DFT results

When Ti2WAl [P4/mmm] is calculated with PBEsol+DMFT, the largest screened d-shell local moment in the paramagnetic phase is 0.106 μ_B, the maximum equal-time d-shell moment is 1.613 μ_B and the quasiparticle mass enhancement 1/Z is 1.096.

We ran BEEF-vdW on orthorhombic Na₂HgBr₃Cl [Amm2] (remark: doubtful) and found that its harmonic mean of the directional hole effective masses is 1.596 m0.